Simulation summary

α-cristobalite SiO2(101) with 4.9 single silanols per nm², band of the bend of OH bonded to Si (2 modes per cell) at the reacting site before the step Y-O-H* + HfCl4 → Y-O-HfCl3* + HCl (earlier: YCp3 binds at O-H and loses Cp as CpH, then H2O replaces the grafted group's Cp with OH, releasing CpH (twice)), 1.6 nm² cell; r2SCAN+rVV10 (remark: not checked against measurements; one OH had gained or lost an atom beforehand, which the equation doesn't show; noisy force constants); infrared intensity (per cell, field normal to the surface) 46 km/mol